First-principles data

decomposition of surface-bound MoOCl3 to surface-bound MoCl3 and O on Mo(110) with 10.7 coadsorbed H atoms per nm², 1.12 nm² cell
functional: rev-vdW-DF2
stretched Mo-O bond length in the TS geometry (bond breaking): 2.82 Å
magnitude of the TS imaginary frequency with the slab atoms held fixed: 70 1/cm
Bader charge on the adsorbate in the transition state (net): -1.83 e
change in forward activation energy on including zero-point energy: -0.01 eV

the reaction MoOCl4* → MoCl4* + O* on Si-terminated tetragonal MoSi2(112) precovered with 7.3 H per nm², 1.24 nm² cell
functional: rev-vdW-DF2
remark: the barrier may be too high, as the path starts above the reactants' lowest state; the surface itself rearranges; the layer rearranges into a higher form than its reference, and a lower one may exist
stretched Mo-O bond length in the TS geometry (bond breaking): 2.64 Å
magnitude of the TS imaginary frequency with the slab atoms held fixed: 63 1/cm
Bader charge on the adsorbate in the transition state (net): -2.62 e
change in forward activation energy on including zero-point energy: -0.01 eV